DFT results

When TiIn (P21/m) is calculated with HSE06, the calculated bandgap energy is 0.0 eV.
When ScAl3N4 (Amm2) (-1% biaxial strain in the (010) plane) is calculated with M06-HF, the calculated bandgap energy is 9.7 eV.
When MgNaAgSnS4 (I-4) (+2.4% uniaxial strain along [001], other dimensions held) is calculated with GLLB-SC, the calculated minimum direct band gap is 3.117 eV.
When ZrPd2Mg (P63/mmc) is calculated with r2SCAN+rVV10, the near-Fermi-level density of states (DOS, window half-width ≈ 0.2 eV) is 0.599 states/eV per atom.
When Fe2CoPd2Ni (P4mm) is calculated with LDA, the near-Fermi-level density of states (DOS, window half-width ≈ 0.2 eV) is 1.090 states/eV per atom, the spin polarization near the Fermi level is -71.78 % and the largest on-site spin moment is 2.925 μB.
When ordered In0.8Ga0.2As0.8Sb0.2 (I-4m2) (+1.5% biaxial strain in the (001) plane, other dimensions held) is calculated with PET-OMAD-S (machine-learned potential), the lowest optical phonon frequency at Γ (imaginary shown as negative) is 38.86 cm-1.
Experimentally, BeSe (adamantine, F-43m) has a band gap of 4.3 eV (300 K). When BeSe (P63/mmc) is calculated with HSE06+D3(BJ), the calculated bandgap energy is 1.1 eV.
We ran r2SCAN on BaGa2O4 (Fd-3m) and found that its mean atomic volume is 13 Å³/atom.
When Ca6Mg2C (Fm-3m) is calculated with LDA (remark: doubtful), the near-Fermi-level density of states (DOS, window half-width ≈ 0.2 eV) is 0.965 states/eV per atom.
When HgGeO3 (R-3c) is calculated with WC, the highest Gamma-point phonon wavenumber of the calculated cell is 688.5 cm-1.
When ordered Sc0.5Ga0.5N (R-3m) is calculated with revPBE0, the calculated bandgap energy is 3.3 eV.
When Ga2SiSe (I-42d) (+1% biaxial strain in the (100) plane) is calculated with r2SCAN, the c-axis lattice parameter is 11.60 Å, the crystallographic density D_x is 4.376 g/cm3, the ⟨d_NN⟩ is 2.435 Å, the minimum distance from Si to its nearest neighbors is 2.391 Å, the longest Si–X distance (X = first-shell neighbor) is 2.393 Å and the lattice strain perpendicular to the (100) planes is -0.963 %.